SnZrS₄(1 1 0) surface (space group #74), d_slab = 7.7 Å by PBEsol -> CBM depth below vacuum 5.30 eV